Computed values

formula, space group, case, functional, remark, substitution energy [eV]
U3Al2Si3, I4cm, "Nb_U (10-fold site), 1 in 12", AM05, doubtful: it includes the strain energy of another functional's geometry, -1.25
Hf2InN, R-3m, "C_N, 1 in 7", WC, doubtful: it includes the strain energy of another functional's geometry, 1.59
MAX-phase V2GaC, -, "Ge_Ga, 1 in 8", r2SCAN+SOC, -, 0.14
TiNb2Si2, P4/mbm, "In_Si, 1 in 12", GGA-PBEsol, -, 2.74
CsCl-type CoSi, Pm-3m, "Cu_Co, 1 in 16", GGA-PBEsol, -, 1.64
Heusler HfCo2Sn, Fm-3m, "Ni_Co, 1 in 16", HSE, doubtful: it includes the strain energy of another functional's geometry, -0.47
LaGaAl, P6_3/mmc, "Ge_Ga, 1 in 8", HSE, -, -0.47
TaS2, R-3m, "W_Ta, 1 in 8", r2SCAN+D3(BJ), -, 1.86
FeMnAl2, P4/mmm, "Ru substituting for Fe, 1 in 8", GGA-PBEsol, -, -0.43
Sc2Ru3Ni, R-3m, "Mn_Sc, 1 in 8", r²SCAN, -, 1.51
InAlO3, R3, "Sn_Al (site 2 of 2), 1 in 8", PET-OMat-S (machine-learned potential), -, 4.41
Ti4GaC2As, P-6m2, "Ta_Ti (site 2 of 2), 1 in 16", SG4, -, 0.18
karrooite (MgTi2O5), Cmcm, "Sb_Ti, 1 in 12", optPBE-vdW, doubtful: it includes the strain energy of another functional's geometry, 6.62
In2Ga4P3As3, P1, "Cd_In (next to 2 As and 2 P), 1 in 4", r2SCAN+SOC, doubtful: it includes the strain energy of another functional's geometry, 0.81
A15 Ta3Au, -, "Pb_Ta, 1 in 24", TM, doubtful: it includes the strain energy of another functional's geometry, 1.32
ordered MgHf0.5Zr0.5N2, P2/m, "Y_Zr, 1 in 4", LDA, doubtful: it includes the strain energy of another functional's geometry, 2.19